lone Ti adatom at a step of Nb(110) whose edge runs along a close-packed row by transition-state theory on r2SCAN+rVV10 with PBEsol's prefactor (remark: this method missed its lab check on barriers; functionals disagree on its spin; the slab's magnetism may be an artefact) → rate per path of hopping along the step's foot (25 °C) 2.7e+08 s⁻¹, rate per path of hopping along the step's foot (100 °C) 1.7e+09 s⁻¹, rate per path of hopping along the step's foot (250 °C) 1.5e+10 s⁻¹, rate per path of hopping along the step's foot (400 °C) 4.8e+10 s⁻¹
the reaction NH3* + Br* → NH2* + HBr* on Si/Ti-terminated C54-TiSi2(131) (axes a < b < c) by optB88-vdW//rev-vdW-DF2 (remark: the same calculation in rev-vdW-DF2 missed its lab check) → activation barrier from the separately adsorbed reactants 2.25 eV
surface reaction CH3NC(CH2)N* → CH3NC(CH)N* + H* over θ-CuAl2(101) (Al/Cu termination) by r2SCAN+rVV10//rev-vdW-DF2 (remark: not checked against measurements) → reaction energy (each species adsorbed separately) -0.26 eV
silicon-rich hydrogenated amorphous silicon nitride (SiN:H) with 13% H (modelled as Si52N56H16), reaction Si-H + HBr → Si-Br + H2 of one molecule with one Si-H bond, at one 1.48 Å bond picked as typical, with the attacked Si bonded to 1 H and 3 N, and the leaving H to 1 Si by PBE0-D3(BJ) on r2SCAN+rVV10 geometries (remark: the same calculation in r2SCAN+rVV10 missed its lab check on reaction energies; the glass is a bond-switching model; the molecule splits at another bond first) → reaction energy (from the free gas and the empty glass, with the by-product removed to the gas, negative if favourable) -0.92 eV
a-GaZnO (Ga:Zn = 1:1), O atom (neighbours Ga at 1.83 Å (which has 4 O), Zn at 1.93 Å (4 O), Zn at 1.97 Å (5 O)), defect-free, melt-quenched sample 1, broadened by 1 eV, energy scale aligned to the experimental peak of ZnO by r2SCAN with a full core hole (remark: not checked against measurements; a learned potential made the glass) → peak cross-section of the O K-edge absorption (1st of 2 peaks) 1.29 Mb, peak cross-section of the O K-edge absorption (2nd of 2 peaks) 0.88 Mb
the reaction Zr(CH3)2Cp2* + H* → Zr(CH3)Cp2* + CH4* on Si-terminated ZrSi2(021) (axes c < a < b) by harmonic transition-state theory on rev-vdW-DF2 (remark: this method missed its lab check on barriers) → log10 of the forward rate constant in s⁻¹ (200 °C, per site at unit coverages) -0.8, log10 of the forward rate constant in s⁻¹ (300 °C, per site at unit coverages) 1.6, log10 of the forward rate constant in s⁻¹ (400 °C, per site at unit coverages) 3.2, log10 of the backward rate constant in s⁻¹ (300 °C, per site at unit coverages) -4.0
ferroelectric o-phase (Pca21) Hf0.5Zr0.5O2 (001) layer between two grounded Ti-terminated TiN (111) contacts, thickness 8 cation planes, ordered alloy, NaCl-type TiN strained to the film, abrupt single-domain model, cubic fluorite as the polarization reference, top interface with 1/6 additional O per outermost cation, polarization down (away from the top) by TASK on r2SCAN+rVV10 geometries (remark: the same calculation in HSE06 missed its lab check; the film became distorted at an interface) → electron barrier (interface that the polarization points toward) 0.51 eV
bulk AlAs (F-43m) in which C substitutes for 6.25% of the Al (N_C = 1.4×10²¹ cm⁻³), periodically repeated neutral dopants, lattice constants fixed at the undoped r2SCAN values, no SOC by LAK on r2SCAN geometries (remark: not checked against measurements) → computed mean energy of the majority-spin impurity band in the gap (above the valence band edge) 1.33 eV, computed bottom of the majority-spin impurity band in the gap (above the valence band edge) 1.03 eV, computed top of the majority-spin impurity band in the gap (above the valence band edge) 1.43 eV, filling of the majority-spin impurity band in the gap 96 %, share on C of the majority-spin impurity band in the gap 23 %, share on C's neighbors of the majority-spin impurity band in the gap 43 %
ligand-exchange pathway from SnHCl3 + SiH4 to SnH2Cl2 + SiH3Cl in the gas phase by ωB97M-V//ωB97X-D3(BJ) (remark: not checked against measurements) → activation enthalpy at 298 K (from separated reactants, singlet path) 140.2 kJ/mol
dissociation of adsorbed H2O2 into 2 adsorbed OH on Ir(111) at a Cp precoverage of 1.9 nm⁻², A = 1.61 nm² by RPBE//rev-vdW-DF2 (remark: the layer has a lower arrangement that the search missed; any barrier to entering the layer is left out; the top lies below the separated reactants or products) → energy of the transition state relative to the gas-phase reactant 0.03 eV
ordered Hf0.5Zr0.5O2 (space group Pc), Ti–H complex (Ti_Hf–H_i), polar orthorhombic phase, Hf and Zr in alternate (001) planes, charge -2, spin 1/2, about C1 symmetry, nucleus: Ti with 7 O at 2.05 to 2.51 Å, part of the defect and with the most spin by PBEsol on HSE06 geometries (remark: transition-metal guests' couplings missed their lab check; much of the isotropic part may be the PAW potential's error; the orbital term is left out, and may be large) → isotropic ⁴⁷Ti hyperfine coupling a 35.8 MHz
Ge on Si's site with added H near the interface of nitrided SiO2 on the polar faces of 4H-SiC, depth 3.2 Å into 4H-SiC measured from interface 1, the (0001) Si face of 4H-SiC facing nitrided SiO2 by HSE06 (remark: one site in one model) → net spin moment (charge state +1) 0.00 μB
α-cristobalite SiO2(101) with 4.9 single silanols per nm², reaction La-O-H* + AlMe3 → La-O-AlMe2* + CH4 (next cycle's ligand exchange; following O-H* + LaCp3 → O-La(C5H5)2* + CpH and then O-La(C5H5)2* + H2O → O-La(C5H5)(OH)* + CpH and then O-La(C5H5)(OH)* + H2O → O-La(OH)2* + CpH; the grafted La is bonded to two O and two OH of the surface), 1.63 nm² cell by rev-vdW-DF2//r2SCAN+rVV10 (remark: r2SCAN+rVV10 missed its lab check on barriers; the starting surface has a lower form) → activation barrier (from the adsorbed state) 1.05 eV, transition-state energy (relative to the separated reactants) -0.72 eV, reverse barrier (from the adsorbed products) 1.19 eV
third transition state in the aqueous cleavage of the Ti-O bond of Ti(OSiH3)2(OH)-OSiH3 (a cluster model of a silicate of Ti) by H2O2 (keeping its O-O bond), 3 further explicit waters, etchant at 1 mol/L, a path on which the metal first binds the new group; at this point: 2 H transfers by B3LYP-D4/C-PCM → Ti-O distance (bond to the leaving group) 1.827 Å, magnitude of the imaginary frequency 305 cm-1
perovskite-phase SrTiO3 with Ca occupying 4 of the Sr sites and Hf occupying 4 of the Ti sites in 8 formula units, one SQS supercell relaxed to zero stress, P1 symmetry, a_pc ≤ b_pc ≤ c_pc, monodomain, fixed-strain response at T = 0 K by LDA (remark: the same calculation in r2SCAN+rVV10 missed its lab check; the perovskite cell's tilts and polarity may come from its cation order; the cell is polar, so this may be a frozen ferroelectric's response; omits the quantum motion that keeps real SrTiO3 non-polar) → mean static permittivity 60.6, static permittivity along a 86.3, static permittivity along b 49.0, static permittivity along c 46.5
Ni3Si (space group Pm-3m), Co substitutional on Si (CoSi) by r²SCAN → Bader charge of Co 0.30 e, magnetic moment of Co 2.14 μB, relaxation volume 1.6 Å³, shortest Co-Ni distance 2.46 Å